| Formula | Space group | Theory | Result |
|---|---|---|---|
| NiCuZnGa | F-43m, #216 | DFT (r2SCAN) | mass per unit volume 8.76 g/cm³; energy above the convex hull of competing phases 55 meV per atom; atomisation energy per atom 3.42 eV per atom; D(EF) 0.32 per eV per atom |
| CdIn3GeN5 | P21, #4 | hybrid DFT (HSE06) | theoretical smallest direct band-gap energy Eg,dir 1.16 eV; bandgap calculated with spin–orbit coupling (SOC) 1.16 eV |
| Hg2SnS4 | I-4, #82 | r²SCAN+rVV10 | incompressibility 36 GPa |
| Mg5Hg3 | P63/mcm | DFT (r2SCAN) | mass per unit volume 6.96 g/cm³; energy above the convex hull of competing phases -3 meV per atom; atomisation energy per atom 1.47 eV per atom; D(EF) 0.26 per eV per atom |